Calculated properties

With DD-PBE0 on HSE06 geometries, we obtain for a substitutional As impurity next to a F interstitial in Si (charge +1, spin 1/2, about Cs symmetry, nucleus: Si with 4 Si at 2.34 to 2.36 Å, 5.51 Å from the atom with the most spin, mean of 2 alike) (remark: this charge is never the stable one; probably depends on the cell's size) a local spin population from Voronoi analysis of 0.012 electrons.